Simulation summary

When Be17Hf2 (space group P63/mmc, #194) is calculated with r2SCAN, the ⟨q_Bader⟩(Hf) is 1.37 e.